Calculated properties

With RPBE, we obtain for Pt1 Ru2 in P-3m1 (cell parameters taken from Ru2Co) a calculated E_gap of 0.0 eV.